First-principles data

[r2SCAN+rVV10] orthorhombic FeGa₄IrY₂ in Amm2 (remark: not the ground state): mean density of states in a window of roughly ±0.2 eV centred on E_F = 0.514 states/eV per atom, spin polarization ratio near the Fermi energy = -26.08 %, maximum atom-resolved spin moment = 2.696 μ_B
[r2SCAN+SOC] tetragonal NbZn₅Zr₄ in P4/mmm, V_Zn⁰ (site 3 of 3), 40 atoms per supercell: mean density of states in a window of roughly ±0.4 eV centred on E_F = 0.627 states/eV per atom
[SevenNet-0 (machine-learned potential)] La3MnFeSb3O14 in R-3m: elastic stiffness c44 = 68.84 GPa, highest Γ-point phonon frequency of the simulation cell = 677.3 cm-1, ΔE_mix vs. R3̄m La₃Mn₂Sb₃O₁₄ and R3̄m La₃Fe₂Sb₃O₁₄ = 2.380 meV/atom, Poisson's ratio from the Hill-averaged bulk and shear moduli = 0.298, longitudinal sound velocity v_l (polycrystalline) = 6.164 km s⁻¹, isotropic aggregate V_S = 3.306 km s⁻¹
[DFT (PBEsol)] monoclinic In₄Sn₅(010) surface in C2/m, t_film = 7.2 Å (remark: doubtful): mean density of states in a window of roughly ±0.2 eV centred on E_F = 0.404 states/eV per atom